DFT results

[r²SCAN+rVV10//rev-vdW-DF2] the sublimation 1/2 Ga2(C3H7S)6(s) → GaC9H21S3(g) (C3H7S has SMILES CC(C)[S-]), molecular crystal, space group P-1, 1 formula unit per primitive cell, hypothetical packing copied from the Al analogue, an ordered model of a disordered crystal (remark: the same calculation in rev-vdW-DF2 missed its lab check on differences between like compounds): energy of sublimation in the static-lattice approximation = 147.0 kJ mol⁻¹, latent heat of sublimation at 298 K, estimated by subtracting 2RT from the static energy = 142.0 kJ mol⁻¹
[HSE06 ΔSCF on r²SCAN geometries] a-GaZnO (Ga:Zn = 1:1), Ga atom (neighbours O at 1.84, 1.86 and 1.87 Å; H at 1.57 Å; nearest metal Ga at 2.97 Å; 1.57 Å from the defect) at an O vacancy holding one H (charge -1; as H on metal; the missing O was bonded to 3 Ga; nearest metals Ga at 1.8 Å, Ga at 1.9 Å, Ga at 2.3 Å, Zn at 3.1 Å and Zn at 3.2 Å) (remark: not checked against measurements; a learned potential made the glass; metals trap two of the electrons, and in HSE06 such forms are almost never as stable as charge +1; without the cell's charged background, about 0.2 eV higher per unit of positive charge): Ga 2p core-level binding energy shift relative to the Ga average in the defect-free film = -0.08 eV
[r²SCAN] Si dangling bond (backed by three Si) with added H near the interface of HfO2/SiO2 on Si(001) (model 2), 0.8 Å into the Si from interface 1, the upper (001) face of Si against SiO2 (remark: one site in one model; shallow levels aren't counted; a lower structure may be missing): stable charge state throughout the Si band gap = 0.00 e
[optB88-vdW//r²SCAN+rVV10] pristine (100) surface of TiN, reaction Mo(PhEt)2 → C16H19Mo* + H* (by C-H scission, on the surface's metal atoms; Mo(PhEt)2 = bis(ethylbenzene)molybdenum), 1.16 nm² cell (remark: r2SCAN+rVV10 missed its lab check on barriers; crowded by its periodic images): activation energy Ea referenced to the adsorbed state = 1.21 eV